DFT results

| crystal | symmetry | case | method | result | observed |
|---|---|---|---|---|---|
| CsTaCl6 | R-3 | - | PBE | density 3.23 g/cm³; energy above competing phases 6 meV/atom; cohesive energy 3.81 eV/atom | - |
| KVMoCl6 | P1 | - | r2SCAN+U+rVV10 | density 2.67 g/cm³ | - |
| Na3TcO5 | R-3m | - | r²SCAN | density 2.78 g/cm³; cohesive energy 4.26 eV/atom | - |
| Sc3SiC | Pm-3m | - | r²SCAN | density 3.37 g/cm³; energy above competing phases -49 meV/atom; cohesive energy 5.65 eV/atom; states at Fermi level 0.47 per eV per atom | - |
| Mn2CoNi | Fm-3m | - | r²SCAN | density 7.89 g/cm³; cohesive energy 4.21 eV/atom; states at Fermi level 0.421 per eV per atom | - |
| Lu2Po2Se | R-3m | - | r2SCAN+rVV10 | density 8.97 g/cm³; energy above competing phases 91 meV/atom; cohesive energy 4.76 eV/atom | - |
| Li2ThO3 | Cmmm | - | r²SCAN | density 5.98 g/cm³; energy above competing phases 127 meV/atom; cohesive energy 5.90 eV/atom | - |
| LiMn3O4 | Immm | - | r2SCAN+U | density 4.84 g/cm³; energy above competing phases 19 meV/atom; states at Fermi level 0.16 per eV per atom | - |
| LiNbSiO5 | Cc | - | r²SCAN | density 3.59 g/cm³; cohesive energy 6.23 eV/atom | - |
| MgAl2H8 | C2 | spin polarisation off | vdW-DF-cx | density 1.21 g/cm³ | MgAl2H8 (P-3m1): density = 1.1 g/cm³ |
| CsSbTeO6 | P312 | - | r²SCAN | density 4.84 g/cm³; cohesive energy 4.00 eV/atom | - |
| RbBiMgPdO6 | P6322 | - | r2SCAN+rVV10 | density 5.15 g/cm³; energy above competing phases 12 meV/atom; cohesive energy 4.11 eV/atom | - |
| Li5CrMn3P4 | Cm | - | r²SCAN | density 3.14 g/cm³; energy above competing phases 35 meV/atom; cohesive energy 3.35 eV/atom | - |
| MnNi6Al | P4/mmm | - | PBEsol | density 8.34 g/cm³; states at Fermi level 0.95 per eV per atom | - |
| κ-Hf9Mo4Ge | - | - | r²SCAN | density 12.18 g/cm³; energy above competing phases -5 meV/atom; cohesive energy 6.21 eV/atom; states at Fermi level 0.57 per eV per atom | - |
| AlMoCl6 | C2/m | - | r2SCAN+rVV10 | density 3.09 g/cm³; energy above competing phases 1 meV/atom; cohesive energy 3.76 eV/atom | - |
| CdV2O6 | Cmce | - | r2SCAN+rVV10 | density 4.20 g/cm³; cohesive energy 5.46 eV/atom | CdV2O6 (C2/m): density = 4280 kg/m³ |
| Pa3Ge7Si2 | Amm2 | - | r²SCAN | density 8.69 g/cm³; energy above competing phases 110 meV/atom; cohesive energy 4.93 eV/atom; states at Fermi level 0.73 per eV per atom | - |
| TbBiF6 | Fm-3m | - | r²SCAN | density 4.52 g/cm³; energy above competing phases 131 meV/atom | - |
| KMnTe2 | I-4m2 | - | HSE06 | density 4.16 g/cm³ | - |
| Ag4Cu4O7 | I-4m2 | - | r²SCAN | density 7.03 g/cm³; energy above competing phases 104 meV/atom; cohesive energy 3.54 eV/atom; states at Fermi level 0.13 per eV per atom | - |
| Cr2F5 | P-1 | - | r²SCAN | density 3.40 g/cm³; energy above competing phases 31 meV/atom; cohesive energy 4.55 eV/atom | - |
| TaNiOs2 | Ama2 | - | r²SCAN | density 18.26 g/cm³; cohesive energy 7.41 eV/atom; states at Fermi level 0.64 per eV per atom | - |
| PbF2 | P-62c | - | r2SCAN+rVV10 | density 8.68 g/cm³; energy above competing phases 5 meV/atom; cohesive energy 4.18 eV/atom | PbF2 (phase not stated): density = 8.44 g/cm³ (298 K), cohesive energy = 244.2 kcal/mol (experimental atomization energy per formula unit) |
| BiTaO4 | P2_1 | - | r²SCAN | density 10.23 g/cm³; energy above competing phases 96 meV/atom; cohesive energy 5.90 eV/atom | BiTaO4 (phase not stated): density = 9.149 g/cm³ (from XRD lattice parameters) |
| LaMn6GaSn5 | R3m | - | r²SCAN | density 7.05 g/cm³; energy above competing phases 111 meV/atom; cohesive energy 3.40 eV/atom; states at Fermi level 0.61 per eV per atom | - |
| ZnCrF7 | Imma | - | r2SCAN+U | density 3.34 g/cm³; energy above competing phases 13 meV/atom | - |
| KBrF6 | R-3m | - | r2SCAN+rVV10 | density 3.34 g/cm³; energy above competing phases 6 meV/atom; cohesive energy 2.57 eV/atom | - |
| Li3MnFe2O6 | C2/m | - | r2SCAN+U | density 4.30 g/cm³; energy above competing phases 37 meV/atom | - |
| NiIr | P4/mmm | - | r²SCAN | density 16.80 g/cm³; cohesive energy 5.83 eV/atom | - |
| FeNiSi2 | P2_1 | - | r²SCAN | density 6.54 g/cm³; cohesive energy 5.04 eV/atom; states at Fermi level 0.112 per eV per atom | - |
| CoAs2O6 | P-31m | - | r2SCAN+U | density 5.66 g/cm³; energy above competing phases -63 meV/atom | - |